Simulation summary

We ran DFT-r2SCAN on the (010) surface plane of orthorhombic YVB4 (Pbam) and found that its work function is 4.18 eV.

When orthorhombic distrontium germanide (Sr2Ge) (Pnma) is calculated with vdW-DF-cx, the energy of formation is -0.60 eV/atom.

We ran the study of a defect (r²SCAN+rVV10, against HSE06's band edges) on the Mg interstitial (Mg_i) in monoclinic BaBi2O4 (C2/m) and found that its defect's formation energy in mid-gap, under the growth that favours it is 0.97 eV and its interstitial's formation energy in mid-gap, from its element is -2.79 eV.

We ran DFT-r2SCAN on the (110) surface of Be26PdSe27 (F-43m) and found that its surface energy is 0.51 J/m2.

When orthorhombic Y5In2O2 (Imma) is calculated with r²SCAN+rVV10 (remark: with most of the surface rearranged), the elongation of the equilibrium shape is 1.05, the flatness of the equilibrium shape is 1.03, the share of the equilibrium shape on its main form of face is 34 %, the mean surface energy of the equilibrium shape is 1.108 J/m², the formation energy of a 5 nm particle is -1.503 eV per atom and the sphericity of the equilibrium shape is 0.95.

We ran a hydrogen-like model (on r²SCAN+rVV10's band mass) on Hf incorporated on the Bi sublattice (Hf_Bi) in rhombohedral dibismuth triselenide (Bi2Se3) (R-3m) (remark: a hydrogen-like estimate) and found that its defect's donor level by HSE06, below the conduction-band bottom is 0.00 eV and its defect's deepest level by HSE06, from the nearer band edge is 0.00 eV.

We ran DFT-PBEsol on Heusler LuCu2In and found that its shear modulus is 46 GPa and its Young's modulus is 121 GPa.

We ran DFT-HSE06 on triclinic Zr7O11N2 (P1) and found that its net moment is 0.00 μB/atom.

We ran the study of a defect (r²SCAN, against HSE06's band edges) on Mg incorporated on the Bi sublattice (Mg_Bi) in rhombohedral Bi3ScS6 (R-3) and found that its defect's formation energy in mid-gap, under the growth that favours it is 0.50 eV.

When the (112) surface plane of orthorhombic NdNiIn4 (Cmcm) is calculated with DFT-r2SCAN, the adsorption energy of whole H2O in r2SCAN is -0.80 eV.

We ran RPBE on the (310) surface of ZnGaGeAs3 (P2221) (slab: large) and found that its adsorption energy of H by RPBE is -0.48 eV.

When ZnPSeS2 (C2/m) is calculated with r²SCAN+D4, the shear modulus is 17 GPa and the Young's modulus is 44 GPa.